Calculated properties

Crystal & Space group & Theory & Ionization energy [eV] \\
\hline
LaLuSe₃(011) surface & Cmcm, No. 63 & r2SCAN+rVV10 & 5.93 \\